At the PBEsol level, the WGeSi(110) surface (space group P4/mmm, #123) (9.2 Å thick layer) shows an average nearest-neighbor distance of 2.549 Å, a film thickness (nucleus to nucleus) of 7.277 Å and a separation of the closest pair of atoms of 2.465 Å.

According to PBE, the (110) surface of chalcopyrite AgGaS2 (space group I-42d) (8.2 Å film) has an average nearest-neighbor distance of 2.319 Å, a film thickness (nucleus to nucleus) of 7.153 Å and a separation of the closest pair of atoms of 2.188 Å.

At the PBEsol level, the (010) face of TiNbSi$_{4}$ (titanium niobium silicide) (space group Amm2, #38) (5.3 Å thick layer) shows an average nearest-neighbor distance of 2.489 Å, a film thickness (nucleus to nucleus) of 3.803 Å and a separation of the closest pair of atoms of 2.395 Å.

At the PBEsol level, the (100) face of Ag-Cu-Sn compound Ag$_{2}$CuSn (space group Pmn2$_{1}$, #31) (4.6 Å thick layer) shows an average nearest-neighbor distance of 2.736 Å, a film thickness (nucleus to nucleus) of 2.484 Å and a separation of the closest pair of atoms of 2.713 Å.

According to PBE, the α-cristobalite silicon dioxide(001) surface (8.9 Å thick layer) has an average nearest-neighbor distance of 1.607 Å, a film thickness (nucleus to nucleus) of 8.123 Å and a separation of the closest pair of atoms of 1.533 Å.

According to PBE, the (001) surface of orthorhombic TiNiSi (space group Pnma) (7.0 Å film) has an average nearest-neighbor distance of 2.395 Å, a film thickness (nucleus to nucleus) of 5.702 Å and a separation of the closest pair of atoms of 2.277 Å.

At the r2SCAN level, the orthorhombic nickel germanide(010) surface (3.5 Å thick layer) shows an average nearest-neighbor distance of 2.348 Å, a film thickness (nucleus to nucleus) of 2.572 Å and a separation of the closest pair of atoms of 2.348 Å.

According to PBEsol, a thin film exposing the (100) face of Pt$_{2}$GeSi (thickness ≈ 10 Å, indexed as {110} in the underlying tetragonal cell, Ti substituted for the outermost Ge) has an average nearest-neighbor distance of 2.446 Å, a thickness between the outermost atoms of 7.593 Å and a nearest-neighbor distance between a substituted site and the rest of the film of 2.435 Å.

According to LDA, the (111) surface of fluorite-type CoSi2 (space group Fm-3m) (18.3 Å film) has an average nearest-neighbor distance of 2.280 Å, a film thickness (nucleus to nucleus) of 16.59 Å and a separation of the closest pair of atoms of 2.258 Å.

At the PBEsol level, the (0001) surface of EuCd2As2 (space group P-3m1) (7.1 Å film) shows an average nearest-neighbor distance of 2.711 Å, a film thickness (nucleus to nucleus) of 4.685 Å and a separation of the closest pair of atoms of 2.610 Å.

According to PBEsol, the rock-salt hafnium monocarbide(001) surface (space group Fm$\bar{3}$m, #225) (7.0 Å thick layer) has an average nearest-neighbor distance of 2.258 Å, a film thickness (nucleus to nucleus) of 4.592 Å and a separation of the closest pair of atoms of 2.220 Å.

At the r2SCAN level, the indium(III) nitride(110) surface (space group F$\bar{4}$3m, #216) (10.6 Å thick layer) shows an average nearest-neighbor distance of 2.125 Å, a film thickness (nucleus to nucleus) of 8.927 Å and a separation of the closest pair of atoms of 2.064 Å.

At the r2SCAN level, the (100) face of Cd$_{2}$ZnS$_{3}$ (cadmium zinc sulfide) (space group C2, #5) (18.0 Å thick layer) shows an average nearest-neighbor distance of 2.397 Å, a film thickness (nucleus to nucleus) of 16.53 Å and a separation of the closest pair of atoms of 2.256 Å.

At the PBEsol level, the Ca$_{2}$Ge$_{2}$Se$_{3}$Te$_{3}$(010) surface (space group Cm, #8) (9.6 Å thick layer) shows an average nearest-neighbor distance of 2.639 Å, a film thickness (nucleus to nucleus) of 9.167 Å and a separation of the closest pair of atoms of 2.426 Å.

At the PBEsol level, the (100) surface of OsRuAl4 (space group C2/m) (4.2 Å film) shows an average nearest-neighbor distance of 2.586 Å, a film thickness (nucleus to nucleus) of 2.652 Å and a separation of the closest pair of atoms of 2.585 Å.

At the PBEsol level, the zinc-blende gallium(III) nitride(110) surface (6.4 Å thick layer) shows an average nearest-neighbor distance of 1.884 Å, a film thickness (nucleus to nucleus) of 4.833 Å and a separation of the closest pair of atoms of 1.844 Å.

At the r2SCAN level, the (001) face of Sr$_{2}$CuO$_{4}$ (strontium copper oxide) (space group I4/mmm, #139) (6.1 Å thick layer) shows an average nearest-neighbor distance of 2.113 Å, a film thickness (nucleus to nucleus) of 3.850 Å and a separation of the closest pair of atoms of 1.925 Å.

According to PBEsol, the rock-salt zirconium mononitride(110) surface (space group Fm$\bar{3}$m, #225) (9.7 Å thick layer) has an average nearest-neighbor distance of 2.202 Å, a film thickness (nucleus to nucleus) of 7.895 Å and a separation of the closest pair of atoms of 2.159 Å.

According to rev-vdW-DF2, a nanosheet of GeBiSbTe4 (space group Cm) (2-layer slab) has an average nearest-neighbor distance of 2.979 Å, a thickness between the outermost atoms of 25.25 Å and an average interlayer spacing of 14.04 Å.

According to PBE, a thin film exposing the (0001) face of vanadium disilicide (thickness of about 8 Å, with substitution of the outermost V by Ti) (remark: doubtful) has an average nearest-neighbor distance of 2.519 Å, a thickness between the outermost atoms of 6.580 Å and a nearest-neighbor distance between a substituted site and the rest of the film of 2.577 Å.

At the PBE level, the (110) face of LaPtGe (lanthanum platinum germanide) (space group I4$_{1}$md, #109) (4.6 Å thick layer) shows an average nearest-neighbor distance of 2.592 Å, a film thickness (nucleus to nucleus) of 2.962 Å and a separation of the closest pair of atoms of 2.413 Å.

According to PBE, the (111) face of La-Sn compound La$_{3}$Sn (space group Pm$\bar{3}$m, #221) (11.7 Å thick layer) has an average nearest-neighbor distance of 3.426 Å, a film thickness (nucleus to nucleus) of 8.720 Å and a separation of the closest pair of atoms of 3.354 Å.

According to rev-vdW-DF2, a 2D form of Fe$_{2}$PCl (space group P4mm, #99) (N = 2 layers) has an average nearest-neighbor distance of 2.317 Å, a thickness between the outermost atoms of 8.904 Å and an average interlayer spacing of 5.689 Å.

At the PBE+D3(BJ) level, a 2D form of vanadium disulfide (space group P$\bar{3}$m1, #164) (N = 3 layers) shows an average nearest-neighbor distance of 2.331 Å, a thickness between the outermost atoms of 14.20 Å and an average interlayer spacing of 5.620 Å.